Within RPBE on rescaled r2SCAN geometries, diffusion of interstitial H in ruthenium aluminide (Pm-3m) (remark: not checked against measurements) is found to have a migration barrier for 3D diffusion without ZPE correction of 0.19 eV and an activation energy for three-dimensional migration including r2SCAN zero-point energy of 0.13 eV.
An In atom (bonded to 5 O and 1 H; to 6 O without the defect; 2.37 Å from the defect) at interstitial H (charge -1; as H on metal; nearest metals Zn at 1.8 Å, In at 2.0 Å, In at 2.4 Å, Ga at 2.7 Å and Ga at 2.7 Å) in a-InGaZnO$_4$ model prepared by cooling at 3 K/ps was studied in r2SCAN (remark: such values missed their lab check, which had only other elements; a learned potential made the glass; usually not the lowest form at this charge), where its nuclear quadrupole interaction constant C_Q(¹¹⁵In) equals 242 MHz and its asymmetry parameter of the nuclear quadrupole interaction equals 0.78.
Within transition-state theory on HSE06-D3(BJ)//r2SCAN+rVV10, the reaction O-H* + HfCl4 → O-HfCl3* + HCl at a full inhibitor layer of dichlorodimethylsilane (bound by SiMe2Cl2 + H* → SiC2H6Cl* + HCl; 2.8 per nm²) on a-SiO$_2$ (4.1 OH/nm²) (10 Pa gas pressure, 1.45 nm² cell) (remark: not checked against measurements; one patch of a glass that a learned potential made; the slab has a lower form; with estimated vibrations) is found to have an Arrhenius activation energy E$_a$ with the adsorbed state as initial state, T = 250 °C of 0.80 eV, a log10(k/s⁻¹) from the adsorbed state at 250 °C of 5.4, a log10 k$_r$ (reverse reaction, k$_r$ in s⁻¹) at 250 °C of 9.7, a k$_B$ T² d ln k$_{des}$/dT for the gaseous product at 250 °C of 0.32 eV, a common logarithm of k$_{des}$ in s⁻¹ for the volatile product at 250 °C of 12.5 and a log10 of the probability of reaction per gas-surface collision at 250 °C of -6.2.
Within HISS, O$_\text{i}$-Se$_\text{Si}$ in silicon (net magnetization 1 μB (q = +1), 0 μB (q = 0)) (remark: other motions may carry the capture; such barriers missed their lab check, and real ones can be far lower) is found to have a non-radiative electron-capture barrier by Marcus theory, starting from charge state +1 of 0.05 eV.
Within B2GP-PLYP-D3(BJ)//ωB97X-D3(BJ), the formation of the ZrCl$_2$⁺/NH$_2$⁻ ion pair in electron collisions with free ZrCl$_2$(NH$_2$) molecules (remark: not checked against measurements) is found to have a thermochemical reaction threshold ΔE(0 K) of 11.15 eV.
The solute W on the (110) surface of Mo (Im-3m) (unreconstructed, with the step along [1-11], on the vicinal (5 4 -1) surface with terraces 11.5 Å wide, one W per 8.1 Å of step, with W as an adatom on the terrace) was studied in RPBE on rescaled PBEsol geometries, where its magnetic moment on the W atom equals 0.0 μB.
ruthenium (P6$_3$/mmc) ([0001] tensile test at a constant confining pressure of 8 GPa, other stresses relaxed, stress and strain measured from the hydrostatically compressed state) was studied in r2SCAN (remark: past the first instability in r2SCAN), where its minimum eigenvalue of the acoustic tensor at 10% tensile strain equals 104.4 GPa and its minimum eigenvalue of the acoustic tensor at 15% tensile strain equals 37.1 GPa.
Within r2SCAN+rVV10, a free-standing (011) film of 8 cation layers cut from monoclinic (P21/c) ZrO2 (with 1 × (3 O replaced by 2 N) on each face per 38 Å² cell) (remark: not checked against measurements) is found to have a mean bond length of N bound to 4 cations (inside the film) of 2.12 Å and a mean Bader charge of N bound to 4 cations (inside the film) of -1.64 e.